Computed values

zinc-blende gallium(III) arsenide, As_Ga-V_Ga pair, charge 0, spin 1/2, about C1 symmetry, nucleus: As with 4 Ga at 2.45 to 2.48 Å, 4.05 Å from the atom with the most spin by HSE (remark: probably depends on the cell's size) => ⁷⁵As nuclear quadrupole coupling constant 14.4 MHz, quadrupole asymmetry parameter 0.46, local spin population from Voronoi analysis 0.048 electrons, atomic s spin population ρ_s (PAW sphere) 0.001 electrons, net p-electron spin within the atom's projector augmented-wave sphere 0.028 electrons